Calculated properties

r2SCAN meta-GGA predicts that a Ga atom (neighbours O at 1.79, 1.83 and 1.85 Å; H at 1.70 Å; nearest metal Ga at 3.00 Å; 1.7 Å from the defect) at an O vacancy holding one H (charge 0; as H on metal; the missing O was bonded to 2 Ga and 1 Zn; nearest metals Ga at 1.6 Å, Ga at 1.9 Å, Zn at 2.5 Å, Zn at 3.0 Å and Zn at 3.3 Å) in amorphous Ga-Zn-O with Ga:Zn = 1:1 (remark: a learned potential made the glass; this form is never the stable one in HSE06) has an integrated s spin density within the atom's PAW sphere of 0.011 electrons, a p-projected spin density integrated over the atomic PAW sphere of 0.027 electrons and a local d spin magnetization in the PAW sphere of 0.007 electrons. transition-state theory on rev-vdW-DF2//r²SCAN+rVV10 gives 3-hexyne adsorbed on OH/NH-covered β-Si$_{3}$N$_{4}$(0001), with 6.0 OH nm⁻² and 6.0 NH nm⁻² (lateral cell area 1.50 nm², under 10 Pa of gas) (remark: not checked against measurements; the slab has a lower form) a log10(equilibrium coverage) of the molecularly adsorbed species at 250 °C, as a fraction of sites and with reactions neglected of -8.1. RPBE//rev-vdW-DF2 gives the conversion of adsorbed CH$_{2}$CHCH(CH$_{2}$)O and adsorbed oxygen into adsorbed CH$_{2}$CH(O)CHCH and adsorbed OH on Ir(111) (remark: not checked against measurements) a reaction energy with each species adsorbed separately of 0.33 eV. B3LYP-D4/C-PCM with no outer waters gives aqueous [Ag(C3H4N2)(H2O)2]⁺ (T-shaped, singlet, ligand bound by 1 ring N, protonated at ring N; ligand, in any protonation state: imidazole) an Ag–N(ring) bond length of 2.122 angstrom, a shortest Ag–O$_{w}$ bond distance of 2.221 angstrom and a d$_{max}$(Ag–OH2) of 2.661 angstrom. DLPNO-CCSD(T)/CBS//B3LYP-D4 plus ωB97M-V/SMD solvation predicts that the Si–H cleavage reaction of Si(OH)$_{3}$-H with OH⁻ in water (with 3 extra explicit water molecules and 1 M etchant, via an associative route) (remark: this method missed its lab check; the change with temperature is unreliable) has a log10 of the per-bond transition state theory rate in s⁻¹ at 80 °C in 1 M etchant of 4.0. ωB97M-V//ωB97X-D3(BJ) predicts that the gas-phase ion-pair formation e⁻ + W(SiMe3)F5 → W(SiMe3)F4⁺ + F⁻ + e⁻ (remark: not checked against measurements; a ground state's spin is unsure) has a thermochemical onset at 0 K of 8.61 eV. ωB97M-V/C-PCM//B3LYP-D4 gives the aqueous cleavage of the Ge-Ge bond of GeH2(GeH3)-GeH3 (a cluster model of germanium) by HO2⁻ (keeping its O-O bond) (plus 3 explicit H2O, etchant conc. 1 M, proceeding associatively on a path other than the lowest found) (remark: this method missed its lab check; rough, as a constrained structure stands in for a saddle; ωB97M-V's barriers for Ge and SiGe are far above those from measured etch rates) a ΔG‡ at 25 °C (maximum rise in G from the reactants or any prior minimum) of 99.4 kJ mol⁻¹. r²SCAN on r²SCAN+rVV10 geometries gives one HCl molecule in F-doped silicon oxide (SiOF) with 7 at.% F (amorphous Si$_{36}$F$_{8}$O$_{68}$ model) (lowest-energy site in one cell, centered 3.12 Å from the nearest atom of the pristine glass, shortest contact H–F 2.01 Å) (remark: not checked against measurements; the glass is a bond-switching model) an incorporation energy relative to the isolated gas species (negative if bound) of -0.23 eV. scalar-relativistic r²SCAN gives an isolated pair of neutral Mg and Kr atoms (lowest electronic state found) an energy spacing of the two most stable electronic configurations identified at an interatomic distance of 0.6 Å of 0.20 eV, an energy spacing of the two most stable electronic configurations identified at an interatomic distance of 0.7 Å of 0.15 eV, an energy spacing of the two most stable electronic configurations identified at an interatomic distance of 0.8 Å of 0.37 eV, an energy spacing of the two most stable electronic configurations identified at an interatomic distance of 0.9 Å of 0.61 eV and an energy spacing of the two most stable electronic configurations identified at an interatomic distance of 1 Å of 0.87 eV. DD-RSH-CAM gives chromium in an interstitial position in molybdenite (molybdenum disulphide) [#194] (remark: this charge state isn't settled) a d$_{min}$(Cr–S), q = +2 of 2.45 angstrom, a d$_{min}$(Cr–S), q = +1 of 2.48 angstrom and a d$_{min}$(Cr–S), q = -2 of 2.47 angstrom. HSE06 hybrid DFT gives N on O's site in wurtzite ZnO [P63mc] (charge +1, spin 1, about C1 symmetry) (remark: this charge is never the stable one) an integrated spin density summed over all N sites of 1.43 electrons, an integrated spin density summed over all O sites of 0.40 electrons and an integrated spin density summed over all Zn sites of 0.17 electrons. PBEsol on r²SCAN geometries predicts that the intrinsic SF on (111) in a disordered face-centred cubic Cu$_{0.917}$Al$_{0.083}$ alloy (neglecting segregation) (remark: the same calculation in r2SCAN missed its lab check) has a specific fault energy of 2.3 mJ/m². PBE0-D3(BJ)//ωB97X-D3(BJ) predicts that gaseous Rh(C5Me5)(CO) (name: carbonyl(pentamethylcyclopentadienyl)rhodium) (remark: a ground state's spin is unsure) has a singlet–triplet splitting ΔE$_{ST}$ (triplet minus singlet, no ZPE) of 0.04 eV. r²SCAN+rVV10 predicts that the reaction MoCl5 → MoCl4* + Cl* at a full inhibitor layer of aniline (bound by aniline → aniline*; 1.8 per nm²), less one molecule per cell, on bare Pt(111) (1.67 nm² cell) has a QTAIM charge of the reacting Mo atom at the transition state of 1.69 e and a QTAIM charge of the reacting Cl atom at the transition state of -0.50 e. rev-vdW-DF2 gives CH3C adsorbed on Mo(110) (remark: this method missed its lab check) a formation energy relative to CH$_{4}$(g) and H$_{2}$(g) of 0.72 eV. r2SCAN meta-GGA predicts that a Zn atom (bonded to 4 O; 3.43 Å from the defect) at an O vacancy (charge 0; the missing O was bonded to 2 In and 1 Zn; nearest metals In at 1.7 Å, Zn at 1.8 Å, In at 1.9 Å, In at 3.3 Å and Zn at 3.3 Å) in amorphous In-Ga-Zn oxide (In:Ga:Zn = 3:1:1) (remark: such values missed their lab check; a learned potential made the glass; it may ionize in a larger cell; includes a lasting rearrangement of the glass) has a ⁶⁷Zn quadrupole coupling constant (C_Q) of 31.7 MHz and a quadrupole asymmetry parameter η of 0.53.